Calculated properties

We ran r2SCAN+U+rVV10 on the nickel palladium chloride NiPdCl6 (P-31c, no. 163) and found that its mean Bader charge (Ni) is 1.16 e, its mean Bader charge (Pd) is 1.03 e and its mean Bader charge (Cl) is -0.37 e. We ran r2SCAN+rVV10 on Y5Sb4Te (I4/mmm) and found that its mean Bader charge (Y) is 1.73 e, its mean Bader charge (Sb) is -1.79 e and its mean Bader charge (Te) is -1.49 e. We ran DFT-r2SCAN on the Ag-Zn-In compound AgZn6In (Pmm2, no. 25) and found that its mean Bader charge (Ag) is -0.34 e, its mean Bader charge (Zn) is 0.05 e and its mean Bader charge (In) is 0.03 e. We ran r2SCAN+rVV10 on C24H16Au2N8Pt (P-1, no. 2) and found that its mean Bader charge (Pt) is 0.85 e, its mean Bader charge (Au) is 0.25 e, its mean Bader charge (C) is 0.31 e, its mean Bader charge (N) is -1.33 e and its mean Bader charge (H) is 0.12 e.